Simulation summary

- cubic yttrium oxide, H–N defect pair (Hᵢ–N(O)), charge 0, C1 symmetry, local vibrational mode: the highest of 3, mainly a stretch of N-H: r2SCAN single-mode anharmonic fundamental ν01 3127 cm^-1, first-overtone band position including anharmonicity 6099 cm^-1, anharmonic fundamental ν01 after H → D isotopic substitution 2314 cm^-1, frequency ratio r = ω_H/ωD including anharmonicity 1.351, relative frequency shift due to anharmonicity Δν_anh/ν_harm -4.6 %